| Formula | Case | Functional | Remark | Domain wall (DW) width (shear type, Frenkel-Kontorova estimate) [nm] |
|---|---|---|---|---|
| bilayer of GaSe-type GaInS2 (S-Ga-In-S from the bottom) on GaSe-type GaInS2 (S-In-Ga-S from the bottom) sliding from AbbA BccB to AbbA CaaC stacking | anion positions in capital letters, lowest atomic plane first | DFT-LDA | the same calculation in r2SCAN+rVV10 missed its lab check | 3.52 |